Calculated properties

Within DFT-HSE06, SeTeZn$_2$ (R3m, no. 160) (remark: doubtful: it includes the strain energy of another functional's geometry) is found to have an E$_f$ of -0.71 eV per atom.
the strontium calcium gold antimonide SrCaAuSb (F$\bar{4}$3m, no. 216) was studied in MACE-MPA-0 (machine-learned potential), where its E$_f$ equals -0.91 eV per atom.
Within SevenNet-0 (machine-learned potential), the rubidium lanthanum bromide Rb$_3$LaBr$_6$ (R$\bar{3}$, no. 148) is found to have an E$_f$ of -2.00 eV per atom.
the zirconium titanium nitride ZrTiN$_2$ (P$\bar{6}$m2, no. 187) was studied in PET-OMat-S (machine-learned potential), where its E$_f$ equals -1.66 eV per atom.
the scandium bismuth oxide ScBiO$_3$ (R$\bar{3}$, no. 148) was studied in DFT-PBEsol, where its E$_f$ equals -2.37 eV per atom.
Within AM05, intermetallic MgScZnSn (F$\bar{4}$3m, no. 216) is found to have an E$_f$ of -0.25 eV per atom.
Within DFT-PBEsol, Sn3S2BrCl (Cm) is found to have an E$_f$ of -0.67 eV per atom.
CGe$_9$Sn$_2$ (P3m1, no. 156) was studied in DFT-r2SCAN, where its E$_f$ equals 0.31 eV per atom.
intermetallic RbSrBi (P4/nmm, no. 129) was studied in WC, where its E$_f$ equals -0.71 eV per atom.
As$_5$B$_2$Ga$_2$In (Imm2, no. 44) was studied in DFT-PBEsol, where its E$_f$ equals -0.02 eV per atom.
Mo6B3C (Amm2) was studied in MACE-MPA-0 (machine-learned potential), where its E$_f$ equals -0.20 eV per atom.
In4GaP3Sb2 (R3m) was studied in DFT-r2SCAN, where its E$_f$ equals -0.23 eV per atom.
GaAl4N5 (I4/m) was studied in PET-OMat-S+D3(BJ) (machine-learned potential), where its E$_f$ equals -1.18 eV per atom.
Within DFT-r2SCAN, In1 O1 Y2 Zr1 (P4/mmm) is found to have an E$_f$ of -1.45 eV per atom.
Within PBEsol+D3(BJ), Hg$_2$S$_3$TeZn$_2$ (Cm, no. 8) (remark: doubtful: it includes the strain energy of another functional's geometry) is found to have an E$_f$ of -0.42 eV per atom.
Within DFT (LDA), the strontium iridium boride SrIr$_3$B$_2$ (P6/mmm, no. 191) is found to have an E$_f$ of -0.58 eV per atom.